First-principles data

| crystal | system | theory | remark | formation energy of the added H (relative to H2 at 0 K, uncorrected) [eV] |
|---|---|---|---|---|
| short-circuited Ru(0001)/Pca2_1-Hf0.5Zr0.5O2(111)/Ru(0001) heterostructure | 6 cation planes thick, ordered alloy, hcp Ru strained to fit the film, abrupt single-domain model, polarization counted from cubic fluorite, polarized from bottom to top, with one added H atom just under cation plane 3 from the bottom (by its place in the cubic fluorite), one per 45 Å², neutral cell | LDA on r2SCAN+rVV10 geometries | not checked against measurements | 0.63 |